## ZrV2Te6 (C2/m), 2D form, layer count 1
r2SCAN+D3(BJ) results
work function Φ: 5.25 eV

## AgBO2 (silver metaborate) (C2/m), Si_B center, substitution level 1/8
PBEsol+D3(BJ) results
remark: doubtful: it includes the strain energy of another functional's geometry
energy of substitution: 1.65 eV

## TiMnCoSn (F-43m), Mn_Co[0] center, supercell size: 32 atoms
r2SCAN results
remark: doubtful: the moment doesn't fit the electron count, so bands are partly filled on this k-mesh
total magnetization of the cell: 26.17 Bohr magnetons
largest atomic spin magnetic moment: 3.309 Bohr magnetons

## PtPd6Ag (P4/mmm), Ni_Pt center, substitution level 1/4
PBEsol results
DOS within ~0.4 eV of E_F: 1.451 states/eV per atom
spin polarization near E_F: -10.20 %
largest atomic spin magnetic moment: 0.923 Bohr magnetons